| Compound | Symmetry | System | Method | Computed band gap [eV] |
|---|---|---|---|---|
| tetragonal sodium beryllium arsenide NaBeAs | P4/nmm, tetragonal | start: r²SCAN | GW (G₀W₀@r²SCAN) | 2.5 |
| cubic barium lanthanum molybdenum oxide Ba2LaMoO6 | Fm-3m, cubic | - | PBE | 0.0 |
| tetragonal lanthanum europium scandium oxide LaEuScO4 | I4mm, tetragonal | - | r2SCAN | 0.3 |
| tetragonal zinc titanium selenide Zn2TiSe4 | I-42m, tetragonal | - | HSE06+D3 | 2.7 |